Simulation summary

[r²SCAN] Pt2AgZn2, (100) surface slab, about 7 Å thick, orientation given in the ordered crystal's axes, with palladium in place of the outermost platinum: calculated bandgap = 0.0 eV
[r2SCANh] CdZn3SeTe3 (Cm): calculated bandgap = 1.8 eV
[HSE] Zr3NbN4 (R-3m), (11-20) slab, 8.0 Å thick film: calculated bandgap = 0.0 eV
[r2SCAN+rVV10] NiIn6Bi2 (P-62m), (10-10) slab, 6.9 Å thick film: calculated bandgap = 0.0 eV
[optB88-vdW] TaW2Mo5 (P42/mmc): calculated bandgap = 0.0 eV
[HSE] Ni2GaSi (P4/mmm): calculated bandgap = 0.0 eV
[HSE] LaZnPS (R-3m), (11-20) slab, 10.8 Å thick film: calculated bandgap = 2.0 eV
[HSE] ScRuIn (P-62m), (10-10) slab, 10.9 Å thick film: calculated bandgap = 0.0 eV
[GGA-PBEsol] LaGa3Al4O12 (Cm): calculated bandgap = 2.6 eV
[HSE] SrHgO2 (R-3m), (11-20) slab, 11.5 Å thick film: calculated bandgap = 3.5 eV
[optB88-vdW] InGaAl3P5 (Imm2), (010) slab, 7.8 Å thick film: calculated bandgap = 1.3 eV
[GGA-PBEsol] Zr4SnC2Sb (P-6m2), (11-20) surface, 5.1 Å film: calculated bandgap = 0.0 eV